Calculated properties

Within r2SCAN, trigonal AlBN2 [P3m1] (+4.5% biaxial strain in the (0001) plane, other dimensions held) is found to have a calculated minimum direct energy gap of 4.401 eV. trigonal Ag-Au-Sn compound Ag2AuSn [P3m1] was studied in vdW-DF-cx, where its mean atomic volume equals 19.3 Å³ per atom. SnGeO4 [Cmmm] (+1.5% shear strain between [100] and [001]) was studied in HSE06@PBE, where its calculated band gap equals 2.77 eV. Within r2SCAN, Sr2RuSnO6 [I4/m] (remark: doubtful: the gap is so narrow that the bands may be crossed or inverted) is found to have a calculated band gap of 0.13 eV. monoclinic ZnN4H8Br2 [C2/m] (+2% biaxial strain in the (001) plane) was studied in PBEsol, where its average electron effective mass equals 0.57 m₀. Within r2SCAN, triclinic Ni2B2O5 [P-1] is found to have a net magnetic moment μ of 0.22 μB/atom. MoReS4 [P-6m2] was studied in r2SCAN (remark: doubtful: it includes the strain energy of another functional's geometry), where its E_form equals -0.65 eV/atom. tetragonal ordered AlAs0.5Sb0.5 [P-4m2] was studied in PBEsol, where its E_form equals -0.24 eV/atom.